Simulation summary

With DLPNO-CCSD(T)/CBS//B3LYP-D4 plus ωB97M-V/SMD solvation, we obtain for the rupture of the Si–N linkage upon HF2⁻ attack on Si(OH)3–NH2 (a molecular model of silicon nitride) in aqueous media (3 further explicit waters, etchant at 1 mol/L, associative path) (remark: this method missed its lab check; ωB97M-V's Si-N barriers are far below those from measured etch rates) a Gibbs energy barrier at 25 °C (largest rise from the reactants or any minimum reached first) of 39.1 kJ/mol and a log10 of the Eyring rate per bond in s⁻¹ (25 °C, 1 mol/L of etchant) of 5.9.
With transition-state theory on r2SCAN+rVV10, we obtain for HfCl4 adsorbed on a full inhibitor layer of pivalic acid (bound by tBuCOOH + OH* → C5H9O2* + H2O; 2.8 per nm²), less one molecule per cell, on amorphous SiO2 with 4.1 OH per nm² (1.45 nm² cell) (remark: not checked against measurements; one patch of a glass that a learned potential made; the slab has a lower form; with estimated vibrations) a Arrhenius activation energy of molecular desorption (250 °C) of 1.19 eV, a log10 of the prefactor of molecular desorption in s⁻¹ (250 °C) of 17.5, a log10 of the rate constant of molecular desorption in s⁻¹ (150 °C) of 3.2, a log10 of the rate constant of molecular desorption in s⁻¹ (250 °C) of 6.0 and a log10 of the rate constant of molecular desorption in s⁻¹ (350 °C) of 7.8.
With scalar-relativistic Hartree-Fock, we obtain for an isolated pair of neutral Fe and Pb atoms (lowest electronic state found, relative to the separate atoms) (remark: not checked against measurements; lacks spin-orbit coupling, which matters here) an interaction energy (1 Å apart) of 198.0 eV, an interaction energy (1.1 Å apart) of 131.4 eV, an interaction energy (1.2 Å apart) of 88.47 eV, an interaction energy (1.3 Å apart) of 59.36 eV, an interaction energy (1.4 Å apart) of 39.93 eV and an interaction energy (1.5 Å apart) of 26.80 eV.
Calculations on the B-O hydrolysis step in the dissolution of borosilicate glass by liquid water (cluster model BF2-OSi(OH)3) (3 further explicit waters, in pure water, associative path) with ωB97M-V/C-PCM//B3LYP-D4 (remark: this method missed its lab check) yield a Gibbs energy of the reactant complex relative to the separated reactants (25 °C) of 8.2 kJ/mol, a Gibbs energy of the first intermediate relative to the separated reactants (adduct, 25 °C) of -30.9 kJ/mol, a Gibbs energy of the second transition state relative to the separated reactants (3 H transfers, 25 °C) of -5.0 kJ/mol, a Gibbs energy of the second intermediate relative to the separated reactants (adduct, 25 °C) of -8.4 kJ/mol, a Gibbs energy of the third transition state relative to the separated reactants (B-O breaks, 25 °C) of 6.8 kJ/mol and a Gibbs energy of the product complex relative to the separated reactants (25 °C) of -18.3 kJ/mol.
With r²SCAN, we obtain for an In atom (bonded to 6 O; 3.86 Å from the defect) at interstitial H (charge -1; as H on metal; nearest metals In at 1.8 Å, Zn at 1.9 Å, In at 2.7 Å, Zn at 2.8 Å and Zn at 3.6 Å) in amorphous In-Ga-Zn-O (In:Ga:Zn = 5:1:3) (remark: such values missed their lab check, which had only other elements; a learned potential made the glass; usually not the lowest form at this charge; the sign means little, as η is near 1) a quadrupole coupling C_Q of ¹¹⁵In of 182 MHz and a field-gradient asymmetry η of 0.95.
Calculations on the vapor-phase abstraction reaction of PtF6 with hydrogen atoms producing PtF5 and HF with ωB97X-D3(BJ) yield a Hirshfeld charge on the Pt in the first product of 1.01 e, a H-F distance (new bond in the second product) of 0.93 Å and a H-F Mayer bond order (new bond in the second product) of 0.97.
With HSE06 on r2SCAN geometries, we obtain for a Ga atom (with a share of the trapped electrons; neighbours O at 1.86, 1.89 and 1.90 Å; nearest metal Ga at 2.51 Å; 1.6 Å from the defect) at an O vacancy (charge 0; the missing O was bonded to 1 In and 2 Ga; nearest metals Ga at 1.5 Å, Ga at 1.6 Å, In at 2.7 Å, Zn at 3.3 Å and In at 3.5 Å) in amorphous In-Ga-Zn-O (In:Ga:Zn = 1:3:2) (remark: such values missed their lab check; a learned potential made the glass) a quadrupole coupling C_Q of ⁷¹Ga of -16.3 MHz and a field-gradient asymmetry η of 0.43.
With rev-vdW-DF2, we obtain for the elementary step cyclo[C(CH)CHCHCHCH]* → cyclo[C(C)CHCHCHCH]* + H* on the Ru(0001) surface (remark: not checked against measurements) a reaction energy (each species adsorbed separately) of -0.27 eV.
Calculations on the gas-phase dissociative electron attachment e⁻ + TiMeCl → TiCl + CH3⁻ with PBE0-D3(BJ)//ωB97X-D3(BJ) (remark: not checked against measurements) yield a thermochemical threshold energy at 0 K of 2.72 eV.
Calculations on a Zn atom (bonded to 4 O; 3.04 Å from the defect) at an O vacancy (charge 0; the missing O was bonded to 1 In and 3 Zn; nearest metals Zn at 1.7 Å, In at 1.9 Å, Zn at 1.9 Å, Zn at 2.2 Å and Zn at 3.0 Å) in amorphous In-Zn oxide (In:Zn = 1:3) with r²SCAN (remark: such values missed their lab check; a learned potential made the glass; it may ionize in a larger cell; the sign means little, as η is near 1) yield a quadrupole coupling C_Q of ⁶⁷Zn of -17.7 MHz and a field-gradient asymmetry η of 0.95.
With PBE0-D3(BJ)//ωB97X-D3(BJ), we obtain for gaseous Ga(Me-amd) (name: (N,N'-dimethylacetamidinato)gallium) (remark: not checked against measurements; the ion is at best metastable) an anion vertical detachment energy (the anion is rearranged) of 0.35 eV.
Calculations on an O atom (bonded to 2 Ga at 1.79 to 1.81 Å) in amorphous In-Ga-Zn-O (In:Ga:Zn = 1:2:1) (defect-free, quenched sample 4) with r2SCAN with semicore states (remark: such values missed their lab check; a learned potential made the glass) yield a quadrupole coupling C_Q of ¹⁷O of -6.08 MHz.